{"formula": "Cl substituting for Si at the Σ9 (221)[1-10] symmetric tilt grain boundary in fluorite CoSi2", "case": "solute coverage of one atom per 1.27 nm²", "xc": "r²SCAN", "remark": "not checked against measurements", "energy of the solute at its most stable segregation site minus that on a substitutional site in bulk CoSi₂ [eV]": -1.11}